| Formula | Symmetry | Functional | Bulk modulus K [GPa] |
|---|---|---|---|
| famatinite-type Cu₃SbSe₄ | - | r2SCAN+rVV10 | 69 |
| tetragonal Mg₂HgZnSe₄ | I-42m | r2SCAN+rVV10 | 55 |
| orthorhombic InGa₂N₃ | Cmc2₁ | r2SCAN+rVV10 | 180 |
| monoclinic AgNb₃O₈ | P2₁/c | DFT (r2SCAN) | 121 |